rhombohedral MgIn4GaO8 [R3m, No. 160] was studied in MACE-MPA-0 (machine-learned potential), where its arithmetic mean of the Voigt and Reuss shear moduli equals 53.13 GPa, its VRH-averaged elastic modulus E equals 139.1 GPa, its Γ-point frequency of the computational cell's topmost phonon branch equals 533.9 1/cm, its formation energy referenced to the F-43m phases of MgGa5O8 and MgIn5O8 equals 12.42 meV atom⁻¹, its Voigt-Reuss-Hill Poisson ratio ν_VRH equals 0.309 and its polycrystalline longitudinal elastic wave velocity vl equals 5.611 km s⁻¹.

orthorhombic ordered In0.2Al0.8P0.6As0.4 [Imm2, No. 44] was studied in SevenNet-l3i5 (machine-learned potential), where its arithmetic mean of the Voigt and Reuss shear moduli equals 34.98 GPa, its VRH-averaged elastic modulus E equals 90.15 GPa, its Voigt-Reuss-Hill Poisson ratio ν_VRH equals 0.289, its Vickers hardness predicted by an empirical model equals 5.282 GPa, its polycrystalline longitudinal elastic wave velocity vl equals 5.912 km s⁻¹ and its isotropic aggregate VS equals 3.223 km s⁻¹.

monoclinic CaIn4BiSb [Cm, No. 8] was studied in PET-MAD-S 1.6 (machine-learned potential) (remark: doubtful: it relaxed to a cell whose proportions differ from the given one's by over 8%), where its arithmetic mean of the Voigt and Reuss shear moduli equals 11.15 GPa, its VRH-averaged elastic modulus E equals 30.13 GPa, its Γ-point frequency of the computational cell's topmost phonon branch equals 181.9 1/cm, its formation energy referenced to the C2/m phases of CaIn4Bi2 and CaIn4Sb2 equals -1.093 meV atom⁻¹, its Voigt-Reuss-Hill Poisson ratio ν_VRH equals 0.351 and its polycrystalline longitudinal elastic wave velocity vl equals 2.641 km s⁻¹.

Within DFT-r2SCAN, tetragonal SrCuSeF [P4/nmm, No. 129] is found to have an arithmetic mean of the Voigt and Reuss shear moduli of 20.60 GPa, a VRH-averaged elastic modulus E of 56.14 GPa, an elastic modulus C11 of 133.1 GPa, an elastic modulus C12 of 31.71 GPa and an elastic modulus C13 of 50.72 GPa.

CuAuSn [I4mm] was studied in SevenNet-0 (machine-learned potential), where its arithmetic mean of the Voigt and Reuss shear moduli equals 8.99 GPa, its VRH-averaged elastic modulus E equals 26.17 GPa, its elastic modulus C11 equals 94.89 GPa, its elastic modulus C12 equals 84.28 GPa, its elastic modulus C13 equals 98.11 GPa and its elastic modulus C33 equals 179.5 GPa.

Within PET-OMat-S (machine-learned potential), tetragonal Y3Pd2Al [P4/mmm, No. 123] is found to have an arithmetic mean of the Voigt and Reuss shear moduli of 32.77 GPa, a VRH-averaged elastic modulus E of 86.06 GPa, an elastic modulus C11 of 118.2 GPa, an elastic modulus C12 of 54.24 GPa, an elastic modulus C13 of 61.19 GPa and an elastic modulus C33 of 102.0 GPa.

Within DFT-PBEsol, rhombohedral RbK2LaI6 [R3, No. 146] is found to have an arithmetic mean of the Voigt and Reuss shear moduli of 2.48 GPa, a VRH-averaged elastic modulus E of 6.84 GPa, an elastic modulus C11 of 14.18 GPa, an elastic modulus C12 of 10.10 GPa and an elastic modulus C13 of 7.31 GPa.

triclinic Co4Sb3AsS4 [P1, No. 1] was studied in DFT-PBEsol, where its arithmetic mean of the Voigt and Reuss shear moduli equals 96.42 GPa, its VRH-averaged elastic modulus E equals 235.5 GPa, its Γ-point frequency of the computational cell's topmost phonon branch equals 376.9 1/cm, its formation energy referenced to the Pca21 phases of CoAsS and CoSbS equals 17.58 meV atom⁻¹, its Voigt-Reuss-Hill Poisson ratio ν_VRH equals 0.221 and its polycrystalline longitudinal elastic wave velocity vl equals 6.121 km s⁻¹.

KIn2F7 [Cmmm] was studied in DFT-PBEsol, where its arithmetic mean of the Voigt and Reuss shear moduli equals 25.14 GPa, its VRH-averaged elastic modulus E equals 67.45 GPa, its Voigt-Reuss-Hill Poisson ratio ν_VRH equals 0.341, its polycrystalline longitudinal elastic wave velocity vl equals 4.856 km s⁻¹ and its isotropic aggregate VS equals 2.384 km s⁻¹.

Within HISS, tetragonal MoZnAl2 [I-4m2, No. 119] is found to have an arithmetic mean of the Voigt and Reuss shear moduli of 120.4 GPa, a VRH-averaged elastic modulus E of 287.7 GPa, an elastic modulus C11 of 282.2 GPa, an elastic modulus C12 of 134.8 GPa, an elastic modulus C13 of 64.10 GPa and an elastic modulus C33 of 324.1 GPa.

Ni2Al3In [Pn-3m] was studied in MACE-MPA-0 (machine-learned potential), where its arithmetic mean of the Voigt and Reuss shear moduli equals 41.80 GPa, its VRH-averaged elastic modulus E equals 109.1 GPa, its Γ-point frequency of the computational cell's topmost phonon branch equals 277.5 1/cm, its formation energy referenced to the Fm-3m phases of NiIn2 and NiAl2 equals 73.29 meV atom⁻¹, its Voigt-Reuss-Hill Poisson ratio ν_VRH equals 0.305 and its polycrystalline longitudinal elastic wave velocity vl equals 5.325 km s⁻¹.

Within PET-MAD-S 1.6 (machine-learned potential), tetragonal Lu3LiAl2 [P4/mmm, No. 123] is found to have an arithmetic mean of the Voigt and Reuss shear moduli of 31.51 GPa, a VRH-averaged elastic modulus E of 79.19 GPa, an elastic modulus C11 of 78.30 GPa, an elastic modulus C12 of 40.27 GPa, an elastic modulus C13 of 43.21 GPa and an elastic modulus C33 of 78.20 GPa.